Calculated properties

Ti3Sb4 in I4/mmm | LAK | density of states within about 0.2 eV of the Fermi level: 0.646 states/eV per atom
VPtSe3Te in C2/m | SOGGA | net moment: 0.21 μB per atom